Computed values

Within DFT-PBEsol, CoW (No. 194) is found to have an E_form of -0.05 eV atom⁻¹.